Computed values

Q: What does r²SCAN+D3(BJ) give for W₂Ta₂Se₇Te (space group P1, No. 1) (uniaxial [001] strain of +0.8%) (remark: doubtful: the cells may differ in a second way, such as a distortion that only some of them made, so their differences needn't come from the stated change)?
A: The DOS near E_F (about ±0.4 eV) is 0.441 states/eV per atom and the energy difference ΔE with respect to the unstrained lattice is 0.062 meV atom⁻¹.

Q: What does GGA-PBE give for WSnO₅ (space group Pmma, No. 51) (biaxial ε_∥ = -1.6%, (001) plane)?
A: The DOS near E_F (about ±0.4 eV) is 0.139 states/eV per atom.

Task: estimate the PBE+D3(BJ) result for Mo₂WTaSe₈ (space group P6̄m2, No. 187) (biaxial ε_∥ = -0.8%, (0001) plane).
Answer: DOS near E_F (about ±0.4 eV) 0.206 states/eV per atom, energy difference ΔE with respect to the unstrained lattice 1.939 meV atom⁻¹ and average of the two in-plane principal stresses (tension taken as positive) -1.797 GPa

Q: What does GGA-PBEsol give for Zr₅HfN₆ (space group P6̄m2, No. 187) (biaxial ε_∥ = +2.4%, (101̄0) plane)?
A: The DOS near E_F (about ±0.4 eV) is 0.299 states/eV per atom, the energy difference ΔE with respect to the unstrained lattice is 22.92 meV atom⁻¹ and the average of the two in-plane principal stresses (tension taken as positive) is 12.68 GPa.

Task: estimate the AM05 result for MoC (space group P63/mmc) (on the lattice of MoN).
Answer: DOS near E_F (about ±0.4 eV) 0.348 states/eV per atom

Q: What does rev-vdW-DF2 give for TiZrGe₂ (space group Pmmn, No. 59)?
A: The DOS near E_F (about ±0.4 eV) is 0.462 states/eV per atom.

Task: estimate the GGA-PBE result for Ta₃WCr₂C₆ (space group P3, No. 143).
Answer: DOS near E_F (about ±0.4 eV) 0.420 states/eV per atom

Q: What does optB88-vdW give for Re₃WSe₅Te₃ (space group P3m1, No. 156)?
A: The DOS near E_F (about ±0.4 eV) is 0.665 states/eV per atom, the degree of spin polarisation around E_F is 12.36 % and the largest on-site spin moment is 0.442 μB.

Task: estimate the r²SCAN result for Si₇C₆Ge (space group Cm, No. 8) (P = 2 GPa).
Answer: DOS near E_F (about ±0.4 eV) 0.147 states/eV per atom

Q: What does GGA-PBE give for AgNi₂Te₄ (space group Fd3̄m, No. 227)?
A: The DOS near E_F (about ±0.4 eV) is 0.616 states/eV per atom.

Q: What does GGA-PBE give for CrBe₁₂ (space group I4/mmm, No. 139) (constrained to the Be₁₂Ta lattice)?
A: The DOS near E_F (about ±0.4 eV) is 0.199 states/eV per atom, the degree of spin polarisation around E_F is -9.20 % and the largest on-site spin moment is 2.078 μB.

Task: estimate the GGA-PBE result for Al₉NbZr₂ (space group C2/m, No. 12) (constrained to the Ti₂NbAl₉ lattice).
Answer: DOS near E_F (about ±0.4 eV) 0.301 states/eV per atom